DFT results

Within MACE-MPA-0 (machine-learned potential), Mg2GeZnO4 (P2/m, No. 10) (remark: doubtful: the cell and its end members may not have kept one structure) is found to have an energy of mixing from Mg3ZnO4 and Ge3ZnO4 in the Cmmm structure of 67.39 meV/atom.